First-principles data

CaCdZnS3 (P3m1) | LDA | electron effective mass 0.16 m_e
LiFeHf2O6 (Amm2, orthorhombic) | r2SCAN (remark: not the ground state; doubtful) | electron effective mass 4.84 m_e
PZT 50/50 (Pmm2, orthorhombic) | r2SCAN (remark: doubtful) | electron effective mass 1.11 m_e
Cd2Zn2S3Se (P3m1, trigonal) | r2SCAN | electron effective mass 0.16 m_e